Q: What does r2SCAN on HSE06 geometries give for the complex formed by a substitutional Ta impurity at the Hf site and a substitutional Zr impurity at the Hf site in ferroelectric orthorhombic HfO2 (charge 0, spin 1/2, about C1 symmetry, nucleus: O with 1 Ta at 2.02 Å, 1 Zr at 2.14 Å and 1 Hf at 2.15 Å, 2.02 Å from the atom with the most spin) (remark: the electron may be partly the host's own)?
A: The quadrupole coupling eQVzz/h of ¹⁷O is 2.20 MHz and the net spin on the atom (in its Voronoi cell) is 0.033 electrons.

Task: estimate the r2SCAN+rVV10 result for a substrate-free Hf0.5Zr0.5O2 film with a thickness of 6 cation layers, cut parallel to the (010) plane of the polar Pca21 crystal (polar axis c, Hf and Zr in alternate planes, 2×1 cell, bare, doped with 2 Gd for Hf and 1 O vacancy per 53 Å² cell, dopants in the second cation layer) (remark: not checked against measurements; includes a move of the O vacancy to the surface).
Answer: mean change on doping in the bond vectors of cation layer 1 (counted from the face near the dopants) 0.58 Å, mean change on doping in the bond vectors of cation layer 2 (counted from the face near the dopants) 0.68 Å, mean change on doping in the bond vectors of cation layer 3 (counted from the face near the dopants) 0.38 Å, mean change on doping in the bond vectors of cation layer 4 (counted from the face near the dopants) 0.10 Å, mean change on doping in the bond vectors of cation layer 5 (counted from the face near the dopants) 0.03 Å and mean change on doping in the bond vectors of cation layer 6 (counted from the face near the dopants) 0.01 Å

Task: estimate the LAK on r2SCAN geometries result for a Ga atom (bonded to 4 O; 3.37 Å from the defect) at interstitial H (charge -1; as H on metal; nearest metals Ga at 1.7 Å, Ga at 1.9 Å, Ga at 2.7 Å, Ga at 3.3 Å and Ga at 3.4 Å) in amorphous Ga-Zn oxide (Ga:Zn = 5:1) (remark: such values missed their lab check; a learned potential made the glass; usually not the lowest form at this charge; the sign means little, as η is near 1).
Answer: quadrupole coupling C_Q of ⁷¹Ga 9.4 MHz

Q: What does HSE06 give for a Pd interstitial in alpha-TeO2 (P41212) (remark: a lower state may be missing; less sure for a partly filled d or f shell; the host's gap may be too narrow; this method missed its lab check)?
A: The transition level above valence band (+2/+1) is 1.81 eV, the transition level below conduction band (+2/+1) is 2.38 eV, the transition level above valence band (+1/0) is 2.17 eV and the transition level below conduction band (+1/0) is 2.02 eV.

Task: estimate the PBEsol with a finer k-mesh on r2SCAN+rVV10 geometries result for a shorted capacitor of wurtzite AlN (0001) between Pt(111) electrodes (8 cation planes thick, fcc Pt strained to fit the film, single domain, with 1/3 F added for each outermost cation at its top interface, polarized toward the top interface) (remark: not checked against measurements; an electrode reconstructed; an electrode reconstructed in the reference capacitor; includes any change in the interface's reconstruction).
Answer: energy change from the stoichiometric interface (relative to F2 at 0 K, uncorrected) -1.76 eV per F added

Task: estimate the r2SCAN on HSE06 geometries result for a substitutional Be impurity at the Si site in 3C-SiC (3C polytype, charge -1, spin 1/2, about C3v symmetry, nucleus: Si with 4 C at 1.86 to 1.90 Å, 4.87 Å from the atom with the most spin, mean of 3 alike).
Answer: net spin on the atom (in its Voronoi cell) 0.008 electrons

Task: estimate the harmonic transition-state theory on rev-vdW-DF2 result for the reaction Ru(hfac)2(CO)2* → Ru(hfac)2(CO)* + CO* on Ru(0001) precovered with 12.6 Si per nm² (1.59 nm² cell, hfac: hexafluoroacetylacetonate) (remark: this method missed its lab check on clean surfaces' barriers; an adsorbed state may be short-lived; the layer has a lower arrangement that the search missed; the surface itself rearranges; the search may have missed a lower arrangement of the layer; may be too fast, as any rise to the separated fragments isn't counted).
Answer: log10 of the forward rate constant in s⁻¹ (200 °C) 1.9, log10 of the forward rate constant in s⁻¹ (300 °C) 3.8 and log10 of the forward rate constant in s⁻¹ (400 °C) 5.1

Task: estimate the r2SCAN-D4/SMD//B3LYP-D4 result for OH⁻-mediated In–P bond scission in the InP model cluster In(OH)2(H2O)-PH2 in water (1 additional explicit water molecule(s), etchant 1 mol/L, hydrolysis pathway) (remark: this method missed its lab check; includes the metal's uptake of water; the metal may hold too few waters; with so few waters the separated reactants lie too high, so the etchant seems too reactive).
Answer: Gibbs energy of the reactant complex relative to the separated reactants (25 °C) -58.8 kJ/mol, Gibbs energy of the first transition state relative to the separated reactants (In-P breaks, 25 °C) 45.1 kJ/mol, Gibbs energy of the intermediate relative to the separated reactants (with the bond broken and no new group other than water on the metal, 25 °C) 34.6 kJ/mol, Gibbs energy of the second transition state relative to the separated reactants (H transfer, 25 °C) 29.7 kJ/mol and Gibbs energy of the product complex relative to the separated reactants (25 °C) -24.8 kJ/mol

Q: What does HSE06 ΔSCF on r2SCAN+rVV10 geometries give for a Hf atom (bonded to 4 N, and to 2 N of the surface) of intact adsorbed Hf(NEtMe)4 on bare AlN(10-10) (coverage 0.59 per nm²) (remark: its lab check passed, but had no case like this; partly dissociated, with a bond stretched by over 18%; its calibration, in a metal, may not carry over; at best metastable, as a reacted form is lower; less sure for a transition metal in a compound)?
A: The core-level Hf 4f7/2 binding energy (from the vacuum level of the adsorbate-free surface, calibrated to one measured line) is 21.67 eV.

Task: estimate the r2SCAN result for cubic Pt-Al compound PtAl2 (Fm-3m) (fluorite structure, (110)[1-10] shear, other stress components relaxed) (remark: not checked against measurements; approximate; only a few wavevectors were tested).
Answer: true stress at the first instability (an elastic one) 4.48 GPa and engineering shear strain at the first instability 12.1 %

Task: estimate the r2SCAN on r2SCAN+rVV10 geometries result for the adsorbed product of the step Hf(NMe2)4 → Hf(NMe2)3* + NMe2* on bare, unpassivated (110) InAs (surface coverage 0.64 nm⁻²) (remark: the product may have lower forms).
Answer: shift of the vacuum level by the adsorbate (relative to the adsorbate-free surface) -0.62 eV

Task: estimate the HSE06 on r2SCAN geometries result for an O atom (bonded to 2 In and 1 Zn; 2.94 Å from the defect) at an O vacancy (charge +2; the missing O was bonded to 1 In, 1 Ga and 2 Zn; nearest metals Ga at 2.1 Å, Zn at 2.4 Å, In at 2.6 Å, Zn at 2.8 Å and In at 3.1 Å) in amorphous In-Ga-Zn oxide (In:Ga:Zn = 2:1:2) (remark: such values missed their lab check; a learned potential made the glass; includes a lasting rearrangement of the glass).
Answer: quadrupole coupling C_Q of ¹⁷O 5.14 MHz

Q: What does RPBE on rescaled r2SCAN geometries give for a freestanding 0.7-nm-thick (100)-oriented thin film of orthorhombic ruthenium silicide Ru2Si (Pnma) (16 atomic planes, both surfaces ending in Ru 0.18 Å above the adjacent Si plane as cut) (remark: this method missed its lab check on elements' work functions)?
A: The work function is 4.40 eV.

Task: estimate the ωB97M-V//r2SCAN+rVV10 result for the reaction O-H* + O-SiHMe2* → (O)2SiMe2* + H2 (later ligand exchange; following O-H* + SiH2Me2 → O-SiHMe2* + H2; the grafted Si is bonded to one O of the surface) on amorphous SiO2 with 4.1 OH/nm² (periodic surface cell, 1.45 nm²) (remark: r2SCAN+rVV10 missed its lab check on barriers; one patch of a glass that a learned potential made).
Answer: activation barrier 1.82 eV and reverse barrier (from the adsorbed products) 2.49 eV

Q: What does optB88-vdW//rev-vdW-DF2 give for the reaction CH3CH2CH2CH2* → CH3CH2CHCH2* + H* on Rh(100) (remark: not checked against measurements)?
A: The reaction energy (each species adsorbed separately) is -0.40 eV.

Task: estimate the r2SCAN result for the complex formed by a substitutional Mg impurity at the Si site and a Si-on-N antisite in β-Si3N4 (charge -1, C1 symmetry, local vibrational mode: the 4th highest of 6, mostly of atoms other than the defect's Mg, in a phonon gap) (remark: its lab check passed, but had no case like this; the structure may be metastable in r2SCAN).
Answer: harmonic wavenumber 828 cm-1, harmonic wavenumber (²⁶Mg in place of ²⁴Mg at the defect's Mg) 827 cm-1 and harmonic wavenumber (¹⁵N in place of ¹⁴N at an N 1.92 Å from the defect's Mg) 816 cm-1

Task: estimate the DD-PBE0 on HSE06 geometries result for C on O's site next to Sr on Zr's site in monoclinic ZrO2 (P21/c) (charge -1, spin 1/2, on the O site with 3 Zr at a mean 2.09 Å, about C1 symmetry, nucleus: O with 3 Zr at 2.04 to 2.16 Å, 2.73 Å from the atom with the most spin).
Answer: isotropic ¹⁷O hyperfine coupling a -8.54 MHz, axial ¹⁷O hyperfine coupling b (A∥ = a + 2b) -3.99 MHz and net spin on the atom (in its Voronoi cell) 0.032 electrons

Task: estimate the r2SCAN on HSE06 geometries result for the complex formed by a substitutional C impurity at the N site and an O-on-N antisite in sinoite (Si2N2O) (charge +1, spin 1/2, about C1 symmetry, nucleus: Si with 1 O at 1.61 Å, 2 N at 1.72 to 1.73 Å and 1 C at 1.81 Å, 1.81 Å from the atom with the most spin).
Answer: net spin on the atom (in its Voronoi cell) 0.007 electrons

Task: estimate the optB88-vdW//rev-vdW-DF2 result for MoBr4(ads) → MoBr3(ads) + Br(ads) on Si-terminated Mo5Si3(110) (remark: this method puts whole depositions too far uphill).
Answer: reaction energy (each species adsorbed separately) -2.10 eV

Task: estimate the DD-r2SCAN result for a substitutional Li atom in diamond (C) (total magnetic moment 2 μB for q = -1 and 1 μB for q = -2) (remark: such values missed their lab check).
Answer: vertical emission energy if radiative (electron capture at charge -1) 1.97 eV, vertical photoionization energy (electron release from charge -2) 2.32 eV, vertical emission energy if radiative (hole capture at charge -2) 3.27 eV and vertical photoionization energy (hole release from charge -1) 3.62 eV

Q: What does r2SCAN give for the Si-decorated Σ13 [001](510) symmetrical tilt boundary in fcc copper (1.02 solute atoms/nm²) (remark: this method missed its lab check)?
A: The segregation energy from its most stable site in bulk Cu (negative if bound) (most stable site) is -0.34 eV.

Task: estimate the r2SCAN+rVV10 result for antipolar Pbca-ZrO2 with 6.25% of the host cations replaced by erbium and 1.56% of the oxygen sites left vacant to compensate (coherent with the (111) plane of the polar phase at -2% biaxial strain, in its own most stable orientation, one SQS supercell (Zr30Er2O63)) (remark: not checked against measurements).
Answer: shortest edge of the pseudocubic cell 5.013 Å, middle edge of the pseudocubic cell 5.077 Å and longest edge of the pseudocubic cell 5.231 Å

Q: What does transition-state theory on r2SCAN+rVV10 give for the ligand transfer O* + SO2Cl2 → O-SO2Cl* + Cl*, which hands Cl to a top Y atom (originally bonded to 5 O) on pristine bixbyite Y2O3(111) surface (1.94 nm^2 surface supercell) (remark: not checked against measurements; a barrierless path may exist; a higher saddle may lie on the way; the saddle covers only a later part of the step)?
A: The log10 of the rate constant of crossing the barrier in s⁻¹ (from the adsorbed state, 150 °C) is 9.5, the log10 of the rate constant of crossing the barrier in s⁻¹ (from the adsorbed state, 250 °C) is 10.2 and the log10 of the rate constant of crossing the barrier in s⁻¹ (from the adsorbed state, 350 °C) is 10.6.

Task: estimate the RPBE on r2SCAN geometries result for La migration by the vacancy mechanism in RuAl (Pm-3m) (on Al's site, paired with a vacancy of Al) (remark: not checked against measurements; a structure wasn't relaxed in its final electronic state; an upper bound; activation energies built on it missed their lab check).
Answer: migration barrier (in all three dimensions) 3.49 eV and top of the highest hop in which the guest moves (above the lowest guest-vacancy pair) 1.64 eV